Calculated properties

clean (100)-oriented TiN surface, reaction [CH3O3S]* + MoCl5 → Cl* + [CH3O3S]MoCl4* at a full inhibitor layer of methanesulfonic acid (bound by MeSO3H → CH3SO3* + ½ H2; 5.6 per nm²), slab cell with a surface area of 1.78 nm²
functional: r2SCAN+rVV10
remark: not checked against measurements; from a constrained structure, not a true saddle
ΔE‡ relative to the separated reactants: 3.34 eV

amorphous HfO2 surface bearing 6.7 OH groups per nm², reaction O-H* + HfCp(NMe2)3 → O-Hf(C5H5)(NMe2)2* + HNMe2 (HfCp(NMe2)3 = (cyclopentadienyl)tris(dimethylamido)hafnium) at a full inhibitor layer of 1-hexyne (bound by BuCCH + OH* → C6H9* + H2O; 5.0 per nm²), slab cell with a surface area of 1.19 nm²
functional: r2SCAN+rVV10
remark: not checked against measurements; from a constrained structure, not a true saddle; one patch of a glass that a learned potential made
ΔE‡ relative to the separated reactants: 7.00 eV
E_a from the adsorbed state: 7.81 eV
change in transition-state energy due to the inhibitor (inhibited − uninhibited, most favorable site on each): 8.73 eV

amorphous SiO2 surface bearing 4.1 OH groups per nm², reaction [C4H12NSi]* + Mo(MeCp)(CO)2(NO) → [C4H12NSi]Mo(MeCp)(CO)(NO)* + CO (Mo(MeCp)(CO)2(NO) = dicarbonyl(methylcyclopentadienyl)(nitrosyl)molybdenum) at a full inhibitor layer of bis(dimethylamino)dimethylsilane (bound by SiMe2(NMe2)2 + H* → SiC4H12N* + C2H7N; 2.1 per nm²), slab cell with a surface area of 1.45 nm²
functional: rev-vdW-DF2//r2SCAN+rVV10
remark: not checked against measurements; an unconfirmed saddle; one patch of a glass that a learned potential made; the slab has a lower form
ΔE‡ relative to the separated reactants: 1.14 eV
E_a from the adsorbed state: 1.86 eV

clean Ru(0001), reaction Ru(tmm)(CO)3 → C7H5O3Ru* + H* (by C-H scission; Ru(tmm)(CO)3 = tricarbonyl(trimethylenemethane)ruthenium) at a full inhibitor layer of imidazole (bound by imidazole → C3H3N2* + ½ H2; 4.4 per nm²), slab cell with a surface area of 1.57 nm²
functional: optB88-vdW//r2SCAN+rVV10
remark: not checked against measurements; the inhibitors move aside, over an unknown barrier; the top may be a constrained point on the way into the layer
ΔE‡ relative to the separated reactants: 0.42 eV
change in transition-state energy due to the inhibitor (inhibited − uninhibited, most favorable site on each): 3.14 eV

bare Cu(111), reaction [C6H6N]* + Ta(NtBu)(NMe2)3 → NMe2* + [C6H6N]Ta(NtBu)(NMe2)2 (Ta(NtBu)(NMe2)3 = (tert-butylimido)tris(dimethylamido)tantalum) at a full inhibitor layer of aniline (bound by aniline → C6H6N* + ½ H2; 5.4 per nm²), 1.48 nm² cell
functional: r2SCAN+rVV10
remark: not checked against measurements; a surface atom is drawn up, over an unknown barrier; an inhibitor lifts off the surface, over an unknown barrier; from a constrained structure, not a true saddle; the products lie above the transition state
ΔE‡ relative to the separated reactants: 1.40 eV

clean W(110), reaction WCl5 → WCl4* + Cl* at a full inhibitor layer of butanethiol (bound by BuSH → C4H9S* + ½ H2; 6.1 per nm²), slab cell with a surface area of 1.48 nm²
functional: optB88-vdW//r2SCAN+rVV10
remark: not checked against measurements; the inhibitors move aside, over an unknown barrier; the top may be a constrained point on the way into the layer
ΔE‡ relative to the separated reactants: 2.40 eV